First-principles data

crystal	space group	case	functional	remark	result	experimental value
pseudobrookite-type Sc$_2$TiO$_5$	-	temperature: 300, grain: 20	r²SCAN	-	lattice thermal conductivity in its best direction at 300 K by the Boltzmann equation in r2SCAN 9.85 W/(m K); mean lattice thermal conductivity with one isotope of each element at 300 K by the Boltzmann equation in r2SCAN 9.30 W/(m K); share of the heat-carrying phonons' scattering that is by four-phonon collisions at 300 K by the Boltzmann equation in r2SCAN 7.1 %; free path beyond which half of the heat is carried at 300 K by the Boltzmann equation in r2SCAN 42.0 nm; lattice thermal conductivity along a at 300 K by the Boltzmann equation in r2SCAN 9.70 W/(m K); lattice thermal conductivity along b at 300 K by the Boltzmann equation in r2SCAN 8.32 W/(m K)	-
VZn2	I4/mmm	-	r²SCAN+rVV10	-	formation energy -0.12 eV/atom	-
gamma-Ca2SiO4	Pnma	-	DD-RSH-CAM	-	theoretical excess of the least direct gap over the band gap by DD-RSH-CAM 0.13 eV	-
Ca$_2$ZrO$_4$	Pbca	-	HSE	-	theoretical least direct gap 5.66 eV; theoretical band gap with spin-orbit coupling 5.55 eV	-
WNiB2	Amm2	-	r²SCAN	-	magnetic moment 0.00 μB/atom	-
BeCdSi$_2$P$_4$	I-4	-	HSE	-	formation energy -0.31 eV/atom	-
NaMg$_2$F$_5$	Cmcm	-	r²SCAN	-	volume 11.9 Å³/atom	-
strontium orthostannate (Sr$_2$SnO$_4$)	Imma	-	r²SCAN	-	lattice thermal conductivity in its best direction at 300 K by the Boltzmann equation in r2SCAN 5.63 W/(m K)	-
Hf$_4$N$_3$	R-3m	-	isotropic Eliashberg theory in r²SCAN	-	superconducting temperature by isotropic Eliashberg theory in r2SCAN 2.5 K	-
BaGa	R-3m	-	phonons alone in PBEsol, at 300 K	-	mean free path of electrons at 300 K 8.6 nm	-
ErMnAl(211) surface	Imma	-	r²SCAN	-	surface energy 1.50 J/m2	-
CuMgO2	Cmme	-	r²SCAN+U	-	density 5.27 g/cm³; energy above competing phases 29 meV/atom	-
Rb$_2$Te$_3$	Pnma	-	strained cells' levels (r²SCAN, without spin-orbit coupling)	-	electrons' deformation potential 1.4 eV	-
ordered Sn$_{0.5}$Si$_{0.5}$Te	Pm	-	HSE	-	theoretical band gap 0.32 eV	-
Fe$_3$Co$_4$Ge$_2$	P-3m1	-	r²SCAN, for the best-conducting or the mean polarisation	above a zero of ε1 at 1.41 eV that is too damped to count	energy of the lowest plasmon for the best-conducting or the mean polarisation 17.66 eV	-
Ca$_2$Cu$_3$Si$_5$	Ibam	-	r²SCAN	-	highest vibration at Γ, without the longitudinal shift 409 cm⁻¹; lowest optical vibration 83 cm⁻¹; frequency of Ca in step with its own copies 188.3 cm⁻¹	-
Ti3Mn2Hg	P4/mmm	(001) surface	r²SCAN	-	surface energy 1.38 J/m2	-
columbite-type magnesium niobate	-	-	G₀W₀@r²SCAN (with r²SCAN's spin-orbit coupling added)	-	theoretical least direct gap by G0W0 with spin-orbit coupling 5.56 eV; theoretical excess of the least direct gap over the band gap by G0W0 with spin-orbit coupling 0.00 eV	-
RbTlSiS$_3$	C2/m	-	HSE	-	theoretical band gap 3.13 eV	-
lanthanum stannate (La$_2$Sn$_2$O$_7$)	P-1	-	HSE	-	theoretical least direct gap 3.93 eV; theoretical band gap with spin-orbit coupling 3.81 eV	La2Sn2O7 (pyrochlore, Fd-3m): band gap 4.3 eV
LuNi5	P6/mmm	-	r²SCAN	-	bulk modulus 173 GPa	-
ScNi2Ga	Fm-3m	-	r²SCAN	-	plasma energy in r2SCAN 5.39 eV; resistivity at 300 K of a square wire 8 nm wide in r2SCAN 26.4 μΩ cm; phonon-limited resistivity at 77 K by Ziman's formula in r2SCAN 3.79 μΩ cm; Drude lifetime of the electrons at 300 K in r2SCAN 8.5 fs; rise of the phonon-limited resistivity with temperature at 300 K in r2SCAN 0.351 % per K; ratio of the highest to the lowest resistivity by direction in r2SCAN 1.00	-
Sc$_6$Ni$_2$Pd	Immm	-	r²SCAN	-	density 4.73 g/cm³; energy above competing phases 21 meV/atom; cohesive energy 4.60 eV/atom; states at Fermi level 0.88 per eV per atom	-
Ti2Si	I4/mcm	(111) surface	GGA-PBEsol	-	work function 3.97 eV	-
Sr6CaSn(BO3)6	R-3	-	Boltzmann equation in r²SCAN	-	share of the lattice thermal conductivity that is tunnelling between modes at 300 K by the Boltzmann equation in r2SCAN 24.74 %; ratio of the best direction's lattice thermal conductivity to the worst's at 300 K by the Boltzmann equation in r2SCAN 1.22; lattice thermal conductivity in r2SCAN at 300 K in the worst direction 1.57 W/(m K); mean width of the phonons, as a share of their frequency, at 300 K by the Boltzmann equation in r2SCAN 3.11 %; mean lattice thermal conductivity at 300 K by the Boltzmann equation in r2SCAN 1.68 W/(m K)	-
Pt$_2$In$_3$	P-3m1	start: PBEsol	G₀W₀@PBEsol	-	lifetime of electrons at 2 eV by G0W0 from PBEsol 16.3 fs; inelastic mean free path of electrons at 2 eV by G0W0 from PBEsol 13.3 nm; lifetime of holes at 2 eV by G0W0 from PBEsol 17.1 fs; inelastic mean free path of holes at 2 eV by G0W0 from PBEsol 7.5 nm; inelastic mean free path of electrons at 5 eV by G0W0 from PBEsol 3.1 nm	-
CdFe$_2$O$_4$ spinel ferrite	-	-	r²SCAN	-	shear modulus 48 GPa; Young's modulus 131 GPa	-
SrTa$_7$O$_9$	P4/mmm	-	r²SCAN	-	volume 12.6 Å³/atom	-
cadmium polonide (CdPo)	F-43m	-	Boltzmann equation in r²SCAN	without scattering by electrons	ratio of the best direction's lattice thermal conductivity to the worst's at 300 K by the Boltzmann equation in r2SCAN 1.00; lattice thermal conductivity in its worst direction at 300 K by the Boltzmann equation in r2SCAN 3.71 W/(m K); mean lattice thermal conductivity in r2SCAN at 300 K 3.71 W/(m K)	-
DyV$_2$Fe$_{10}$(112) surface	Immm	-	r²SCAN	-	surface energy 2.32 J/m2	-
Ca$_3$GdTe$_4$(01-18) surface	R-3m	-	r²SCAN	-	surface energy 0.36 J/m2	-
MgAg$_3$In$_3$(10-10) surface	R-3	-	r²SCAN	-	surface energy 0.71 J/m2	-